First-principles data

[r²SCAN] LiAg3Pt2O6 [C2/m]: effective hole mass along the crystallographic c axis = 1.9 m0, m_h* normal to the bc plane = 2.9 m0, hole effective mass along the b axis = 3.4 m0
[r²SCAN+rVV10] C12H14N2O3S [P-1]: m*_h (12° off [01−1]) = 15 m0
[r²SCAN] Rb2S4Zn3 [Ibam]: m*_h,a = 1.7 m0, hole effective mass along the b axis = 2.0 m0, effective hole mass along the crystallographic c axis = 4.3 m0
[r²SCAN+rVV10] Nd2(C2O4)3·6H2O [P-1]: m*_h,a = 1.5 m0
[r²SCAN+U] FMnO4Tc [C2/m]: m*_h (2° off [101]) = 1.1 m0, m*_h (7° off [10−1]) = 23 m0
[r²SCAN] Lu2TiO5 [Cmcm]: effective hole mass along the crystallographic c axis = 1.2 m0, m*_h,a = 2.1 m0, hole effective mass along the b axis = 2.3 m0
[r²SCAN+rVV10] AgVICl6 [P1]: m*_h (11° off [1−1−1]) = 1.9 m0, m*_h (13° off [101]) = 6.4 m0, m_h* (18° from b*) = 18 m0
[r²SCAN] F6NaPuTl2 [C2/m]: effective mass of holes at 22° to the ab-plane normal = 18 m0, [10−1] hole mass = 24 m0, hole effective mass along the b axis = 29 m0
[r²SCAN+U+rVV10] Br8CrK3Na3 [C2/m]: effective mass of holes at 5° to the a-axis = 4.0 m0, hole effective mass along the b axis = 12 m0, effective mass of holes at 5° to the ab-plane normal = 21 m0
[r²SCAN] BeCrLa3S7 [P6_3]: ab-plane hole mass = 1.4 m0, effective hole mass along the crystallographic c axis = 0.81 m0
[r²SCAN+rVV10] Ag3Se4V [Pmn2_1]: m*_h,a = 0.51 m0, hole effective mass along the b axis = 0.51 m0, effective hole mass along the crystallographic c axis = 1.2 m0
[r²SCAN+rVV10] AsCl6CuK [C2]: [101] hole mass = 3.2 m0, hole effective mass along the b axis = 4.7 m0, m*_h (2° off [10−1]) = 18 m0